Calculated properties

monoclinic BaCO3 [P21/m] | r²SCAN | P<sub>s</sub>: 0.0 μC/cm2
HoScS<sub>3</sub> [No. 62] | r²SCAN | P<sub>s</sub>: 0.0 μC/cm2
ZnSc<sub>2</sub>VO<sub>6</sub> [No. 1] | r2SCAN+U | P<sub>s</sub>: 115 μC/cm2 | switching energy barrier ΔE (upper limit): 164 meV per atom
ZnInF4 [P1] | r²SCAN | P<sub>s</sub>: 26.9 μC/cm2 | switching energy barrier ΔE (upper limit): 9.4 meV per atom | upper bound on the polar well depth: 8.5 meV per atom | upper bound on the ideal switching field: 12.8 MV/cm | excess energy of the non-polar reference phase over the polar crystal: 8.5 meV per atom